Simulation summary

Crystal  Symmetry  System  Functional  Remark  Result
intermetallic Y3NiAg2  P4/mmm  -  PBEsol+DMFT  -  largest long-lived d-shell local moment in the paramagnetic state 0.071 μ_B; largest instantaneous d-shell magnetic moment 1.018 μ_B; effective mass enhancement 1.076
ruthenium iridium germanide (RuIr2Ge)  Fm-3m  -  PBEsol+DMFT  -  largest long-lived d-shell local moment in the paramagnetic state 0.605 μ_B; largest instantaneous d-shell magnetic moment 1.595 μ_B; effective mass enhancement 1.290
intermetallic Pd2Co3Ni2  R3m  -  PBEsol+DMFT  -  largest long-lived d-shell local moment in the paramagnetic state 1.565 μ_B; largest instantaneous d-shell magnetic moment 1.877 μ_B; effective mass enhancement 4.346
CoAgPtNiAl4  Pmmm  -  PBEsol+DMFT  -  largest long-lived d-shell local moment in the paramagnetic state 0.323 μ_B; largest instantaneous d-shell magnetic moment 1.318 μ_B; effective mass enhancement 1.341
intermetallic Re7Fe  Fm-3m  same cell size and shape as Mn7Fe  PBEsol+DMFT  -  largest long-lived d-shell local moment in the paramagnetic state 0.153 μ_B; largest instantaneous d-shell magnetic moment 1.649 μ_B; effective mass enhancement 1.050
MgCdMn4S2Se4  P1  -  PBEsol+DMFT  not the ground state  largest long-lived d-shell local moment in the paramagnetic state 4.789 μ_B; largest instantaneous d-shell magnetic moment 4.811 μ_B
cadmium zinc titanium selenide (CdZnTiSe4)  I-4  -  PBEsol+DMFT  -  largest long-lived d-shell local moment in the paramagnetic state 0.000 μ_B; largest instantaneous d-shell magnetic moment 1.478 μ_B
hafnium tantalum niobium carbide (HfTa2NbC3)  R3m  -  PBEsol+DMFT  -  largest long-lived d-shell local moment in the paramagnetic state 0.061 μ_B; largest instantaneous d-shell magnetic moment 1.678 μ_B; effective mass enhancement 1.022
Mn2CrGeS6  R3  +3% uniaxial strain along [0001]  PBEsol+DMFT  -  largest long-lived d-shell local moment in the paramagnetic state 2.906 μ_B; largest instantaneous d-shell magnetic moment 3.192 μ_B
niobium sulfide (NbS)  P6_3/mmc  hexagonal wurtzite as starting point  PBEsol+DMFT  -  largest long-lived d-shell local moment in the paramagnetic state 0.211 μ_B; largest instantaneous d-shell magnetic moment 1.771 μ_B; effective mass enhancement 1.176
molybdenum chromium antimonide (MoCrSb4)  Cm  -  PBEsol+DMFT  -  largest long-lived d-shell local moment in the paramagnetic state 2.495 μ_B; largest instantaneous d-shell magnetic moment 3.048 μ_B
intermetallic Co2Pt2NiAl  C2/m  +3% axial strain along [001] at fixed cross-section  PBEsol+DMFT  -  largest long-lived d-shell local moment in the paramagnetic state 1.153 μ_B; largest instantaneous d-shell magnetic moment 1.707 μ_B; effective mass enhancement 2.718